Q: What does r2SCAN+rVV10 give for the reaction HF(g) → F(surface) + 1/2 H2(g) on bare Rh(111) following fluorine adsorption, 24.1 × 10¹⁴ cm⁻² F added (A = 0.75 nm² per surface cell) (remark: this method missed its lab check; a rebuilt layer, which a real surface needn't reach; r2SCAN+rVV10's magnetism here may be an artefact)?
A: The mean reaction energy between zero coverage and this coverage is 0.44 eV.

Task: estimate the HSE06 on r2SCAN geometries result for an O atom (bonded to 3 In and 1 Ga; to 4 In and 1 Ga without the defect; 2.62 Å from the defect) at interstitial H (charge +1; as a hydroxyl; nearest metals Ga at 2.7 Å, In at 2.7 Å, In at 2.8 Å, In at 2.9 Å and In at 3.0 Å) in amorphous indium gallium zinc oxide with an atomic ratio of In:Ga:Zn = 4:1:1 (remark: such values missed their lab check; a learned potential made the glass; includes a lasting rearrangement of the glass).
Answer: ¹⁷O C_Q 2.59 MHz

Q: What does DFT (r2SCAN) give for wurtzite Al0.75Sc0.25N with Hf on 6.25% of the cation sites and compensating vacancies on 2.08% of the cation sites ((0001) film at -1% biaxial strain, one quasi-random Al32Sc12Hf3N48 cell, uniform polarization reversal through the layered hexagonal structure) (remark: the same calculation in r2SCAN+rVV10 missed its lab check; real films switch at far lower fields)?
A: The ideal coercive field from the steepest point of the switching energy profile, forward is 24.4 MV/cm and the intrinsic switching field from the maximum slope of the energy path, backward is 24.1 MV/cm.

Q: What does r2SCAN+rVV10 give for the etch step (*CH2)SiF(CH3)2 + HCl(g) → *CH3 + SiClF(CH3)2(g) (HCl breaking the last Si-C back bond) on α-cristobalite SiO<sub>2</sub>(101) surface with 4.9 single silanols/nm² (1.63 nm² slab model) (remark: charges from the smooth valence density)?
A: The Bader charge of the reacting C atom at the transition state is -1.25 e, the Bader charge of the reacting Si atom at the transition state is 2.83 e, the Bader charge of the reacting Cl atom at the transition state is -0.66 e and the Bader charge of the reacting H atom at the transition state is 0.24 e.

Task: estimate the r2SCAN+rVV10//rev-vdW-DF2 result for CH<sub>3</sub>CH<sub>2</sub>OH on ruthenium(0001) with a chd precoverage of 1.9 per nm² (1.59 nm² cell, chd: 1,3-cyclohexadiene) (remark: the same calculation in rev-vdW-DF2 missed its lab check on clean surfaces; the clean surface's cell may differ in width).
Answer: E<sub>ads</sub> − E<sub>ads</sub>(clean surface), positive if weaker 0.34 eV

Q: What does hybrid DFT (HSE06) give for K on Mo's site in 3R-MoS2 (R3m) (remark: a charge may not be stable)?
A: The charge-state transition level (2-/3-) referenced to the VBM is 1.20 eV and the charge-state transition level (2-/3-) under the CBM is 0.10 eV.

Task: estimate the RPBE on rescaled r2SCAN geometries result for a pair of substitutional vanadium (replacing copper) and interstitial nitrogen atoms in copper (Fm-3m, cubic) (separated by 1.76 Å, 4 host atoms adjacent to both, 5 Cu around N, 108-site supercell) (remark: not checked against measurements).
Answer: pair binding energy (positive when binding is favorable) 1.471 eV

Q: What does LAK on r2SCAN geometries give for an O atom (bonded to 3 Ga; to 2 Ga without the defect; 2.30 Å from the defect) at an O vacancy holding one H (charge -1; as H on metal; the missing O was bonded to 3 Ga; nearest metals Ga at 1.6 Å, Ga at 1.8 Å, Ga at 2.5 Å, Ga at 3.4 Å and Ga at 3.6 Å) in amorphous In-Ga oxide (In:Ga = 1:5) (remark: such values missed their lab check; a learned potential made the glass; metals trap two of the electrons, and in HSE06 such forms are almost never as stable as charge +1)?
A: The ¹⁷O C_Q is 4.98 MHz.